First-principles data

[HSE06] NbYSi [P4/nmm, No. 129]: N(E) within ~0.4 eV of EF = 0.665 states/eV per atom
[r2SCAN] Ag2Ca [Imma, No. 74], neutral vacant Ag site, 24-atom supercell: N(E) within ~0.4 eV of EF = 0.407 states/eV per atom
[HSE06] C15 Laves phase V2Ta, In substituting for vanadium, 1/16 substitution: N(E) within ~0.4 eV of EF = 0.593 states/eV per atom
[PBEsol] Ni3Sn-type InTi3, Mn substituting for Ti, 1/18 substitution: N(E) within ~0.4 eV of EF = 1.246 states/eV per atom, spin polarisation near the Fermi level = 3.23 %, total magnetization of the cell = 1.862 Bohr magnetons, maximum site-projected spin moment = 2.690 Bohr magnetons
[PBEsol] Cr2CuTe4 [I4_1/amd, No. 141], Bi substituting for Cu, 1/4 substitution: N(E) within ~0.4 eV of EF = 0.338 states/eV per atom, spin polarisation near the Fermi level = 50.07 %, total magnetization of the cell = 22.32 Bohr magnetons, maximum site-projected spin moment = 2.975 Bohr magnetons
[HISS] TaMoS3Te [P2/m], Sb substituting for Mo, 1 in 4: N(E) within ~0.4 eV of EF = 0.240 states/eV per atom
[PBEsol] Mo2CaGe2C [P4/mmm, No. 123], neutral Ca antisite on the Mo site, 24-atom supercell: N(E) within ~0.4 eV of EF = 0.469 states/eV per atom
[r2SCAN] Zn2Ru2YC [P4/mmm, No. 123], P substituting for C, 1/4 substitution: N(E) within ~0.4 eV of EF = 0.364 states/eV per atom